Formula; Space group; Theory; Result
Al3Ga2InSb6; No. 8; r²SCAN+rVV10; "calculated widest gap near the Fermi level 0.768 eV; calculated gap between filled and empty levels 0.768 eV"
FeZr3Si3; No. 12; DFT (r2SCAN); "lattice constant a 9.912 Å; lattice constant b 3.862 Å; lattice constant c 12.88 Å"